Simulation summary

Calculations on Co<sub>2</sub>PtSc [P4/mmm, No. 123] (spins up-up-down-down) with DFT-HSE06 yield a calculated band gap of 0.00 eV. Calculations on 2H-barium nickelate [P6<sub>3</sub>/mmc, No. 194] (-2% biaxial strain in the (11-20) plane) with TPSSh yield a calculated direct band gap of 2.532 eV. With SCAN, we obtain for La3SnN2 [I4/mmm] (on the lattice of La3SnO2) a DOS near E<sub>F</sub> (about ±0.2 eV) of 0.514 states/eV per atom. With DFT-r2SCAN, we obtain for GaSr<sub>2</sub>P<sub>2</sub>O<sub>8</sub>F<sub>2</sub> [P2<sub>1</sub>/c, No. 14] (+0.75% biaxial strain in the (001) plane) a strain energy of 0.673 meV/atom and a half-trace of the in-plane stress tensor (compression negative) of 1.125 GPa. With PET-OMat-S (machine-learned potential), we obtain for HfV3O8 [C2/m] a G<sub>VRH</sub> of 107.6 GPa, a Hill Young's modulus E<sub>H</sub> of 277.4 GPa, a Hill-averaged Poisson ratio of 0.289, a longitudinal sound velocity v<sub>l</sub> (polycrystalline) of 7.884 km/s, a S-wave velocity of the polycrystalline material of 4.296 km/s and a Debye temperature (elastic) of 643.5 K. Calculations on CoTa<sub>3</sub> [Cmmm, No. 65] (at 8 GPa) with DFT-HSE06 yield a DOS near E<sub>F</sub> (about ±0.2 eV) of 0.784 states/eV per atom and a mean magnitude of the group velocity on the Fermi surface of 3.860 10⁵ m/s. With DFT-r2SCAN, we obtain for TaVSe<sub>4</sub> [P2/c, No. 13] (remark: doubtful: the cells may be in different spin or electronic states, so their differences needn't come from the stated change) a DOS near E<sub>F</sub> (about ±0.4 eV) of 0.430 states/eV per atom. With DFT-PBEsol, we obtain for MgBe<sub>4</sub>Te<sub>5</sub> [I-4m2, No. 119] (on the lattice of Be4CdTe5) an optical absorption threshold at 10 per micron of 3.348 eV, a reflectance at 589 nm of 25.66 %, an optical constant n at 589 nm of 3.053, an extinction coefficient k at 589 nm of 0.002, an optical constant n at 193 nm of 1.201 and an extinction coefficient k at 193 nm of 2.666. Calculations on Hg<sub>2</sub>PoTe [P4/mmm, No. 123] (+1% uniaxial strain along [110]) with DFT-HSE06 yield a calculated band gap of 0.00 eV. Calculations on SrAuZn2Ga [I4mm] with DFT-HSE06 yield a compression modulus of 61 GPa. With r2SCAN+D3(BJ), we obtain for C<sub>6</sub>H<sub>5</sub>BrN<sub>2</sub> [P-1, No. 2] a calculated density of 1.810 g/cm3, an average nearest-neighbor distance of 1.183 angstrom, a lattice constant a of 6.423 angstrom, a b of 7.589 angstrom, a cell length c of 8.173 angstrom and an average distance from the Br site to the atoms in its nearest-neighbour shell of 2.085 angstrom. With GW (G0W0@PBEsol), we obtain for molybdenum diselenide [P-6m2, No. 187] (at 2 GPa) a calculated direct band gap of 1.839 eV and a median optical excitation energy of 4.232 eV. Experimentally, MoSe2 (2H, P63/mmc) at ambient pressure has a smallest direct gap of 1.69 eV (single crystal, 77 K, A exciton series limit, E perpendicular to c, exciton absorption series). Calculations on ordered GeS<sub>0.25</sub>Te<sub>0.75</sub> [R3m, No. 160] (+1% biaxial strain in the (0001) plane, other dimensions held) with OFR2 yield a strain energy of 0.866 meV/atom and a half-trace of the in-plane stress tensor (compression negative) of 0.999 GPa. With DFT-r2SCAN, we obtain for In<sub>2</sub>BiLaO<sub>6</sub> [Pmn2<sub>1</sub>, No. 31] (-1% biaxial strain in the (010) plane) a calculated direct band gap of 3.369 eV. With DFT-r2SCAN, we obtain for yttrium scandate [Pnma, No. 62] (+1.5% uniaxial strain along [100], other dimensions held) a median optical excitation energy of 8.739 eV, a strain energy of 2.709 meV/atom and a tension-positive uniaxial stress of 5.114 GPa. With optB86b-vdW, we obtain for rock-salt zirconium mononitride (+1.5% shear strain between [001] and [110]) a DOS near E<sub>F</sub> (about ±0.2 eV) of 0.333 states/eV per atom, a mean magnitude of the group velocity on the Fermi surface of 10.10 10⁵ m/s, a strain energy of 0.875 meV/atom and a τ of 1.631 GPa.